Calculated properties

Compound	Symmetry	expt.	Method	low-frequency dielectric constant
geikielite (TiMgO₃)	-	static permittivity 16	B3LYP	19
monoclinic Li₂SO₄·H₂O	P2₁	static permittivity 10 (single crystal, 300 K, largest value)	RPBE	6
γ-CuCl	-	static permittivity 7.5 (cubic, point group -43m, 298 K)	B3LYP	8
Sr2YNbO6	P21/c	static permittivity 32 (ceramic, microwave frequency)	r2SCAN+D4	30